At the r2SCAN level, rock salt LaN shows a density of 6.80 g/cm³. Experiment gives it a density of 6.73 g/cm³.